Computed values

[r2SCAN with HSE06 band edges] Ba₂GaNbO₆ in Fm-3m, Ti substitutional on Nb, in the growth that favours it most: E_form at the VBM (q = 0) = 1.51 eV, E_form at the VBM (q = -1) = 2.38 eV
[r²SCAN] SrCa2Au in Pnma, 197Au Mössbauer spectrum: nuclear quadrupole splitting of Au = 1.79 mm/s, gold electric field gradient (Vzz) = 15.7 ×10²¹ V/m², EFG asymmetry parameter η at the Au site = 0.68
[r2SCAN+rVV10] P-31m CdAs2O6(10-12) on I-42d SiO2(001): interfacial work of separation = 0.85 J m-2, interface dipole potential = -0.12 eV
[HSE06 + spin-orbit coupling] Sr₃MgPdO₆ in R-3c, holes: thermopower S with 1e+18 carriers/cm³ at 900 K = 823 uV/K, thermopower S with 1e+19 carriers/cm³ at 900 K = 624 uV/K, thermopower S with 1e+20 carriers/cm³ at 900 K = 426 uV/K, thermopower S with 1e+21 carriers/cm³ at 900 K = 230 uV/K
[r2SCAN + spin-orbit coupling] SrMnIn4 in Cmcm: MAE density = 0.047 MJ/m³, magnetocrystalline anisotropy (MCA) = 0.045 meV per magnetic atom
[r²SCAN] Cr2ZrTaO8 in Cmmm: spin stiffness D = 223 meV Å², exchange stiffness parameter = 3.4 pJ/m
[r2SCAN+U] MgMnAsO6 in P-31c: elastic constant C15 = -7.8 GPa
[r²SCAN] Ba₂Zn₃Ga in Cm: universal elastic anisotropy index = 2.0
[r2SCAN with HSE06 band edges] NaTa₃O₈ in Ibam, W substitutional on Ta, site 8j at 0.24 0.26 0, in the growth that favours it most: formation energy with the Fermi level at midgap = -0.51 eV
[r2SCAN+rVV10] Ag₂HgIBr₃ in Cm: mercury electric field gradient (Vzz) = -31.0 ×10²¹ V/m², EFG asymmetry parameter η at the Hg site = 0.04, magnitude of the Hg quadrupole coupling constant = 290 MHz, highest-frequency Hg NQR line = 145 MHz
[r2SCAN + spin-orbit coupling] AuTe2I in Pmma, electrons (remark: The undoped crystal's own electrons and holes change the coefficient by 10 μV/K or more up to 10²⁰ per cm³ at 300 K, up to 10²¹ at 600 K and up to 10²¹ at 900 K, and the second set's often at heavier doping and lower temperature too. Those values, of which some even have their sign reversed, hang on the overlap, and on giving electrons and holes the same relaxation time. r2SCAN can close a real gap. HSE06 gives these bands no gap): thermopower S with 1e+18 carriers/cm³ at 600 K = 5 uV/K
[r2SCAN + spin-orbit coupling] Pd₂CrTe₆ in C2/m: MAE density = 0.50 MJ/m³, magnetocrystalline anisotropy (MCA) = 0.75 meV per magnetic atom